DFT results

| Compound | Case | Functional | Length of the reacting Ir–C bond in the first reactant [Å] | Mayer bond order of the first reactant's reacting iridium–carbon bond | q_Hirshfeld(Ir) in the first reactant [e] | Separation between the H and Cl atoms of the second reactant's reacting bond [Å] | H–Cl Mayer bond order in the second reactant (reacting bond) |
|---|---|---|---|---|---|---|---|
| the gas-phase protolysis Ir(EtCp)(CO)2 + HCl → IrCl(CO)2 + EtCpH | EtCpH: 1-ethylcyclopentadiene | ωB97X-D3(BJ) | 2.23 | 1.79 | 0.04 | 1.28 | 0.99 |